pyrite-type osmium ditelluride by r²SCAN → fraction of incident sunlight absorbed by an opaque specimen 58 %, luminous transmittance T_lum for a 10 nm thin film 26 %, absorptive part ε2 of the interband dielectric function averaged from 800 to 2500 nm 1.2
Sc3In3TiSe8 (space group R-3m) by r2SCAN+rVV10 → fraction of incident sunlight absorbed by an opaque specimen 65 %, luminous transmittance T_lum for a 10 nm thin film 48 %, hyperbolic bandwidth 0.00 eV, absorptive part ε2 of the interband dielectric function averaged from 800 to 2500 nm 4.7
EuZnPH (space group P63mc) by r²SCAN → fraction of incident sunlight absorbed by an opaque specimen 73 %, luminous transmittance T_lum for a 10 nm thin film 67 %, hyperbolic bandwidth 0.00 eV, absorptive part ε2 of the interband dielectric function averaged from 800 to 2500 nm 6.5
BiSnSe (space group Cm) by r2SCAN+rVV10 → fraction of incident sunlight absorbed by an opaque specimen 42 %, luminous transmittance T_lum for a 10 nm thin film 16 %, hyperbolic bandwidth 0.00 eV, absorptive part ε2 of the interband dielectric function averaged from 800 to 2500 nm 32